DFT results

ordered Rb0.5K1.5AuP (space group Pm, no. 6), neutral P monovacancy (V_P) (site 1 of 2), 32-atom supercell; PBEsol (remark: doubtful); total spin magnetic moment of the cell: 0.188 μB; largest local spin magnetic moment μ<sub>spin</sub>: 0.006 μB
BaAu6Ge (space group R-3m), (10-10) surface, 9.8 Å film; PBEsol; WF: 4.09 eV
Pt<sub>5</sub>Ni (space group P-62m), (10-10) face, film 4.1 angstroms in thickness; HISS (remark: doubtful); WF: 4.98 eV
AuCu2SbS4 (space group I-42m), Ni substituting for Au, 1 in 4; HSE06 (remark: doubtful: it includes the strain energy of another functional's geometry); substitution energy: 0.31 eV
HfCr<sub>2</sub>Al<sub>5</sub> (space group C2/m), niobium replacing hafnium (Nb<sub>Hf</sub>), on 1 of 4 sublattice sites; r²SCAN; DOS within ~0.4 eV of E<sub>F</sub>: 0.367 states/eV per atom; spin polarization P close to the Fermi level: -15.30 %; total spin magnetic moment of the cell: 26.33 μB; largest local spin magnetic moment μ<sub>spin</sub>: 3.256 μB
CuAl2-type FeSn<sub>2</sub>, rhenium replacing iron (Re<sub>Fe</sub>), on 1 of 8 sublattice sites; PBEsol (remark: not the ground state); substitution energy: 0.56 eV
Zr<sub>4</sub>RhCu<sub>3</sub> (space group R-3m), neutral copper antisite on the zirconium site (Cu<sub>Zr</sub>) (8-fold site), 32 atoms per supercell, pure elements as reference; PET-OMat-S (machine-learned potential); defect formation enthalpy ΔH<sub>f</sub>: 0.79 eV
Hf<sub>2</sub>ZrTaS<sub>8</sub> (space group P2/m), neutral zirconium antisite on the hafnium site (Zr<sub>Hf</sub>) (site 1 of 2), 24 atoms/cell; r2SCAN+D3(BJ); DOS within ~0.4 eV of E<sub>F</sub>: 0.279 states/eV per atom